DFT results

| Compound | Space group | System | Theory | Remark | Result |
|---|---|---|---|---|---|
| cubic Cr12PdRh3 | Fm-3 | - | MS1 | - | atomic volume 12.0 Å³/atom |
| orthorhombic CdHg4STe4 (1 0 0) | Imm2 | 4.5 Å thick film | PBEsol | - | E_surf 0.16 J m-2 |
| Ni2AuGa | - | slab model of the (100) surface, ~9 Å thick, indexed on the ordered crystal's axes, outermost Ni replaced by Co | r2SCAN | - | DOS near E_F (about ±0.2 eV) 0.518 states/eV per atom; spin polarization near the Fermi level -15.06 %; largest local magnetic moment (spin contribution) 1.835 Bohr magnetons |
| orthorhombic La3Ni2Ge2 | Immm | - | HSE06 | doubtful: it includes the strain energy of another functional's geometry | heat of formation -0.70 eV atom⁻¹ |